DFT results

Task: estimate the r2SCAN+rVV10 on rev-vdW-DF2 geometries result for an ordered monolayer of the silanetriol C10H7F17O3Si (O-H* + R-Si(OH)3 → O-Si(OH)2R* + H2O, R = 1H,1H,2H,2H-perfluorodecyl) on hydroxylated wurtzite ZnO(0001), with 5.6 bridging OH per nm² (3.7 molecules/nm², 2 per cell) (remark: not checked against measurements; the polar slab has an unscreened field; the silanes aren't cross-linked; protons moved, so the layer isn't quite the equation's product; includes a rearrangement of the surface).
Answer: reaction energy per molecule relative to the uncoated surface and gas-phase molecules (negative = favorable) -2.26 eV

Q: What does r2SCAN+rVV10 on rev-vdW-DF2 geometries give for an ordered monolayer of the phosphonic acid C4H11O3P (R-PO(OH)2 → RPO3H* + H*, R = butyl, H* on a surface anion) on uncovered β-Ga2O3 (010) surface (2.91 molecules/nm², 2 per cell) (remark: not checked against measurements; the uncoated surface has a lower, rebuilt form; protons moved, so the layer isn't quite the equation's product; includes a rearrangement of the surface)?
A: The reaction energy per molecule relative to the uncoated surface and gas-phase molecules (negative = favorable) is -4.50 eV.